First-principles data

Pt5CdSi in P4/mmm
functional: optB88-vdW
incompressibility: 189 GPa

ZrRuFeSn in F-43m
functional: optPBE-vdW
incompressibility: 177 GPa

COS in R3m
functional: r2SCAN+D3(BJ)
incompressibility: 7 GPa

C14 Co$_3$Nb$_2$Si
functional: PET-OMat-S (machine-learned potential)
incompressibility: 204 GPa

PtRuLaSi$_2$ in P4/nmm
functional: DFT-PBEsol
incompressibility: 159 GPa

GaCr$_3$N in Cmcm
functional: DFT-PBEsol
remark: doubtful
incompressibility: 160 GPa

TaNb in Pmm2
functional: PET-OMat-S (machine-learned potential)
incompressibility: 176 GPa

Ba4SiI4 in C2/m
functional: PET-MAD-S 1.6 (machine-learned potential)
incompressibility: 10 GPa